Task: estimate the HISS result for an In vacancy near the interface of Al2O3 on In-terminated InP(001) (1.2 Å into the InP from interface 1, the upper cation-terminated (001) face of InP against Al2O3, at a site bonded to 2 O + 2 P) (remark: one site in one model; a metastable level in HSE06; the defect moves or rebonds away from this site; the same calculation in HSE06 missed its lab check).
Answer: 0/-1 CTL relative to the InP VBM 1.26 eV